SrPb<sub>2</sub> intermetallic [P-3m1] was studied in r²SCAN with spin-orbit coupling, where its band gap by r2SCAN with spin-orbit coupling equals 0.00 eV.
Ir3Ge7 [Im-3m] was studied in r²SCAN with spin-orbit coupling, where its band gap by r2SCAN with spin-orbit coupling equals 0.00 eV.
Within r²SCAN with spin-orbit coupling, the lithium silver selenide LiAgSe [R-3m] is found to have a band gap by r2SCAN with spin-orbit coupling of 0.00 eV.